Sr<sub>2</sub>CaV<sub>2</sub>O<sub>7</sub> in #38 by PET-OMAD-S (machine-learned potential) (remark: doubtful: the cell and its end members may not have kept one structure) → Sr<sub>3</sub>V<sub>2</sub>O<sub>7</sub>–Ca<sub>3</sub>V<sub>2</sub>O<sub>7</sub> mixing energy (I4/mmm endmembers as reference) 9.696 meV/atom